With PBEsol, we obtain for PdAuO2 in C2/m an average DOS within approximately ±0.2 eV of the Fermi level of 0.296 states/eV per atom.

Calculations on alpha-Bi₂SeO₅ in Aem2, #39 with MACE-MPA-0+D3(BJ) (machine-learned potential) (remark: without LO-TO splitting) yield a highest Γ-point phonon frequency of 775 cm^-1.